DFT results

ZrAg₅ in P6̄2m, no. 189
functional: DFT-HSE06
density of states within about 0.2 eV of the Fermi level: 0.543 states/eV per atom

Ti₃Zn in I4/mmm, no. 139
functional: DFT-HSE06
volume: 16 Å³ per atom

In4AlP2As3 in R3m
functional: DFT-PBEsol
volume: 26 Å³ per atom

LaScNiCu in Amm2, no. 38
functional: PET-OMat-S (machine-learned potential)
formation energy: -0.3 eV per atom